{"compound": "otherwise H-passivated (110) surface of Si", "system": "those unreacted Si-H bonds that were held in place (9 per cell) around the step Cl* + H* → HCl(g) (at two top atoms that face each other across a trough (Ge-Cl and Ge-H)), lateral cell size 1.3 nm²", "method": "finite-field PBEsol", "remark": "not checked against measurements; the product may have lower forms; each bond is taken as a local mode", "sum of the infrared intensities of their stretching vibrations after the step, for light polarized along the surface normal [km/mol]": 66}